Computed values

When rhombohedral Ga3In2NAs4 (R3m) (+1% biaxial strain in the (0001) plane) is calculated with DFT-r2SCAN, the strain energy Es is 2.172 meV per atom and the half-trace of the in-plane stress tensor (compression negative) is 1.544 GPa.

We ran DFT-PBEsol on rock-salt GaN (Fm-3m) (-2% uniaxial strain along [001]) and found that its strain energy Es is 3.359 meV per atom and its uniaxial normal stress (compression negative) is -5.502 GPa.

When AlBNP (P3m1) (-0.75% biaxial strain in the (0001) plane) is calculated with PET-OMAD-S (machine-learned potential), the strain energy Es is 1.641 meV per atom and the half-trace of the in-plane stress tensor (compression negative) is -3.131 GPa.

When trigonal Si6GeC5 (P31m) (+1.5% shear strain between [1-100] and [0001]) is calculated with DFT-PBEsol, the strain energy Es is 0.945 meV per atom and the shearing stress (τ) is 1.722 GPa.

When rhombohedral HfIn2MgO6 (R3) (-4.5% uniaxial strain along [11-20]) is calculated with DFT-PBEsol, the strain energy Es is 14.37 meV per atom and the uniaxial normal stress (compression negative) is -8.013 GPa.

We ran SOGGA on FeSi-type RuGe (-3% uniaxial strain along [001]) and found that its strain energy Es is 7.857 meV per atom and its uniaxial normal stress (compression negative) is -6.028 GPa.

When B4N3P (Cm) (-1.5% biaxial strain in the (001) plane) is calculated with vdW-DF2, the strain energy Es is 7.239 meV per atom and the half-trace of the in-plane stress tensor (compression negative) is -10.14 GPa.

We ran r2SCAN+SOC on rhombohedral GaCuPdBa (R3m) (-3% biaxial strain in the (0001) plane) (remark: doubtful) and found that its strain energy Es is 19.99 meV per atom.

We ran rev-vdW-DF2 on CaV2O6 (C2/m) (+1% uniaxial strain along [001]) and found that its strain energy Es is 0.276 meV per atom and its uniaxial normal stress (compression negative) is 0.609 GPa.

We ran TM on Au3In (Pmmn) (-3% uniaxial strain along [001]) (remark: doubtful) and found that its strain energy Es is 3.900 meV per atom.

When trigonal Al3B3As4Sb2 (P3m1) (+1.5% biaxial strain in the (0001) plane) is calculated with SevenNet-l3i5+D3(BJ) (machine-learned potential), the strain energy Es is 3.123 meV per atom and the half-trace of the in-plane stress tensor (compression negative) is 1.727 GPa.

We ran DFT (LDA) on monoclinic calcium peroxide (C2/c) (+3% uniaxial strain along [010]) and found that its strain energy Es is 4.500 meV per atom and its uniaxial normal stress (compression negative) is 4.057 GPa.

We ran SevenNet-0 (machine-learned potential) on TaRh2B4 (Immm) (-0.75% uniaxial strain along [001]) (remark: doubtful: it relaxed to a cell whose proportions differ from the given one's by over 8%) and found that its strain energy Es is 0.306 meV per atom and its uniaxial normal stress (compression negative) is -1.358 GPa.

When LiScPb2O6 (R3) (+0.8% uniaxial strain along [11-20]) is calculated with MACE-MPA-0 (machine-learned potential), the strain energy Es is 0.349 meV per atom and the uniaxial normal stress (compression negative) is 1.078 GPa.

When GaAlN2 (R-3m) (+1.6% uniaxial strain along [11-20]) is calculated with PET-OMat-S (machine-learned potential), the strain energy Es is 2.777 meV per atom and the uniaxial normal stress (compression negative) is 5.986 GPa.

When GaAl2PSb2 (P3m1) (+2.4% biaxial strain in the (0001) plane) is calculated with DFT-r2SCAN, the strain energy Es is 11.58 meV per atom and the half-trace of the in-plane stress tensor (compression negative) is 2.839 GPa.